With vdW-DF2, we obtain for WF6 adsorbed on bare ZrN(100) (coverage 0.73 per nm², intact) a shortest bond from adsorbate F to surface Zr of 2.17 Å.